First-principles data

- MgPb4Se5 (space group C2/m), (010) facet, slab thickness = 8.4 Å: HSEsol theoretical band gap 1.84 eV
- ScSbS2 (space group C2/c): HSEsol theoretical band gap 0.00 eV